Computed values

* HgBeZn2S2Se2 (P2, No. 3): GGA-PBEsol (remark: without LO-TO splitting) top zone-centre optical mode 479 cm-1